Simulation summary

Sm₃Ir₂Si₂ (space group Cmcm), neutral vacancy on the iridium sublattice, 4c site (0, 0.32, 0.25), under Ir-rich conditions; r²SCAN; E_form 2.5 eV
PtₓW₁₋ₓSe₂ (x = 0.619) (space group P3̄m1), random solid solution; r2SCAN+rVV10; mixing energy -2.4 meV/atom; Ω (regular solution model) -0.030 eV per shared site; mass per unit volume 8.67 g/cm³; (V − V_Vegard)/V_Vegard 5.2 %
LuRh₂ Laves phase (111), a half-occupied layer of Lu termination above Rh; r²SCAN; work function Φ 3.7 eV
Cu₂TiTe₃ (space group C2/m), niobium dopant on a titanium site; r2SCAN with HSE06 band edges; number of unpaired electrons in the +1 charge state 0.00; number of unpaired electrons in the 0 charge state 1
β-Ga2O3 (space group C2/m), Al on Ga's site next to a vacancy of Ga; r²SCAN (remark: the host may rearrange around Al_Ga–v_Ga(-2); Al_Ga–v_Ga can rearrange into a lower defect; the host may rearrange around v_Ga(-2); v_Ga can rearrange into a lower defect); binding energy (isolated defects minus complex) for (Al_{Ga}–V_{Ga})²⁻ formed from Al_{Ga}⁰ + V_{Ga}²⁻ 0.05 eV
Ag₆MnF₁₂ (space group R3̄); r2SCAN+U; magnetic moment 0.1 μ_B/atom
MgCd₂O₃ (space group Cmc2₁), neutral vacancy on the cadmium sublattice, μ_Cd at the Cd-rich limit; r²SCAN; E_f (unrelaxed) 6.28 eV; change in net magnetic moment 2 Bohr magnetons
orthorhombic Ca₂Si (space group Pnma), nickel dopant on a calcium site, 4c site at fractional coordinates (0.15, 0.25, 0.58), growth optimized for forming this defect; r2SCAN with HSE06 band edges; formation energy E_f of the defect with charge +3 for a Fermi level at the top of the valence band 2.81 eV; formation energy E_f of the defect with charge +2 for a Fermi level at the top of the valence band 2.30 eV; formation energy E_f of the defect with charge +1 for a Fermi level at the top of the valence band 2.04 eV; formation energy E_f of the defect with charge 0 for a Fermi level at the top of the valence band 2.03 eV; formation energy E_f of the defect with charge -1 for a Fermi level at the top of the valence band 2.35 eV; formation energy E_f of the defect with charge -2 for a Fermi level at the top of the valence band 3.10 eV
layered perovskite La₂Ti₂O₇ (101̄) (space group P2₁), O termination above O, from the bulk band edges; r²SCAN; VBM depth below vacuum 6.1 eV
GaAlP₂ (space group P4̄m2), magnesium dopant on a gallium site, defect formation energy minimized over growth conditions; r2SCAN with HSE06 band edges; formation energy with the Fermi level at midgap 0.54 eV
RaOs₂F₁₂ (space group P1̄); r2SCAN+rVV10; exfoliation energy normalised by in-plane area 16.8 meV/Å^2; E_exfoliation 28 meV/atom; single-layer ionisation potential 8.68 eV
Pd₃Te₂ (space group Cmcm), isolated Cu impurity; r²SCAN (remark: it replaces Pd; with a chemical potential of -0.27 eV for the replaced atom); solution energy relative to the elemental solute 0.33 eV
Ti₂GeN (101̄0) (space group P6₃/mmc), Ge (out of Ti₂Ge) termination above 2 Ti (out of Ti₂Ge) and 2 N; r²SCAN; surface formation energy 1.5 J m⁻²
La₂RhIn₈ (113) (space group P4/mmm), 2 In termination above LaIn; r²SCAN; surface formation energy 0.8 J m⁻²
Ca₂RuIrO₆ (space group C2/m), Ir_Ru–Ru_Ir double antisite, charge: 0; r²SCAN; close anti-site pair energy -0.06 eV
RbZn₂(HPO₄)(PO₄) (space group P1̄), nitrogen dopant on an oxygen site, Wyckoff site 2i, x = 0.43, y = 0.7, z = 0.55; r2SCAN with HSE06 band edges; number of unpaired electrons in the +1 charge state 0.00; number of unpaired electrons in the 0 charge state 1; number of unpaired electrons in the -1 charge state 0.00